DFT results

With r2SCAN+U, we obtain for Ag3PuCl6 (R-3) a magnetisation of 0.22 T.

Calculations on Eu2SAt2 (R-3m) with r2SCAN+rVV10 yield a magnetisation of 0.91 T and a spin polarisation at Fermi level of 100 %.

Calculations on AgPdMoO5 (C2/c) with DFT (r2SCAN) yield a magnetisation of 0.095 T and a spin polarisation at Fermi level of -100 %.

With r2SCAN+U, we obtain for Li2Pb2CuB4O10 (C2/c) a magnetisation of 0.051 T.

With DFT (r2SCAN), we obtain for NiRhCu2 (C2/m) a magnetisation of 0.20 T and a spin polarisation at Fermi level of -46 %.

Calculations on RbNa2CeBr6 (R3) with r2SCAN+U yield a magnetisation of 0.033 T.

With DFT (r2SCAN), we obtain for La5Sn3Cl (P6_3/mcm) a magnetisation of 0.082 T and a spin polarisation at Fermi level of 88 %.

Calculations on K2LiUBr6 (Fm-3m) with r2SCAN+U yield a magnetisation of 0.10 T.

With r2SCAN+rVV10, we obtain for RbPuSnSe3 (P21/m) a magnetisation of 0.29 T.

With r2SCAN+U, we obtain for Cs2Cu2P6O18·8H2O (P-1) a magnetisation of 0.039 T.

Calculations on Ba2YCr2F11 (P32) with r2SCAN+U yield a magnetisation of 0.40 T.

Calculations on Ba3Ag4Al4 (I-43m) with DFT (r2SCAN) yield a magnetisation of 0.032 T and a spin polarisation at Fermi level of -10 %.

Calculations on Tl2Cu2US4 (C2/m) with DFT (r2SCAN) yield a magnetisation of 0.11 T.

With r2SCAN+rVV10, we obtain for BaPuBr6 (R-3) a magnetisation of 0.16 T.

With r2SCAN+U, we obtain for Na3UI2Cl6 (C2/m) a magnetisation of 0.030 T.

With DFT (r2SCAN), we obtain for Ac5NpN6 (C2/m) a magnetisation of 0.15 T and a spin polarisation at Fermi level of 26 %.